Q: What does DFT (PBEsol) give for Ag2Al2S3O (space group Pc)?
A: The E_form is -1.03 eV atom⁻¹.

Task: estimate the DFT-LDA result for NbTiLa2Ge2 (space group P-4m2, No. 115).
Answer: E_form -0.61 eV atom⁻¹

Task: estimate the DFT (PBEsol) result for Al4BAs5 (space group R3m, No. 160).
Answer: E_form -0.22 eV atom⁻¹

Task: estimate the r2SCAN meta-GGA result for scheelite-type scandium vanadate (space group I41/a, No. 88).
Answer: E_form -3.15 eV atom⁻¹